crystal; space group; theory; result
Y3Pt2; P4/mbm; r2SCAN meta-GGA; "crystal density 9.18 g/cm^3; decomposition energy (negative if stable) 29 meV/atom; cohesive energy 5.85 eV/atom; total density of states (TDOS) at EF 0.54 per eV per atom"
Cs2Tl5SbF10; P1; r2SCAN+rVV10; "crystal density 6.56 g/cm^3; cohesive energy 3.65 eV/atom"
orthorhombic Ag2AuIn5Bi; Ima2; r2SCAN meta-GGA; "crystal density 9.52 g/cm^3; decomposition energy (negative if stable) 85 meV/atom; cohesive energy 2.67 eV/atom; total density of states (TDOS) at EF 0.40 per eV per atom"
cubic Rh2HfSn; Fm-3m; r2SCAN meta-GGA; "crystal density 12.43 g/cm^3; decomposition energy (negative if stable) 36 meV/atom; cohesive energy 5.93 eV/atom; total density of states (TDOS) at EF 0.75 per eV per atom"
hexagonal KCdP; P63/mmc; r2SCAN meta-GGA; "crystal density 3.64 g/cm^3; decomposition energy (negative if stable) -91 meV/atom; cohesive energy 2.25 eV/atom"
ScMgTl; P63/mmc; r2SCAN meta-GGA; "crystal density 6.80 g/cm^3; decomposition energy (negative if stable) 17 meV/atom; cohesive energy 2.89 eV/atom; total density of states (TDOS) at EF 0.51 per eV per atom"
hexagonal Mn2Au; P6222; r2SCAN meta-GGA; "crystal density 10.63 g/cm^3; decomposition energy (negative if stable) 114 meV/atom; cohesive energy 3.52 eV/atom; total density of states (TDOS) at EF 0.52 per eV per atom"
tetragonal KAlTe2; I4/mcm; r2SCAN+rVV10; "crystal density 4.21 g/cm^3; decomposition energy (negative if stable) -85 meV/atom; cohesive energy 3.37 eV/atom"